Computed values

Formula, Space group, Case, Method, Remark, Result
orthorhombic RbK2AuSi4, Pmmn, -, r²SCAN+rVV10, without LO-TO splitting, top zone-centre optical mode 470 1/cm
hexagonal Y3RhIr2Sn3, P-62m, no spin, r²SCAN, -, B_0 124 GPa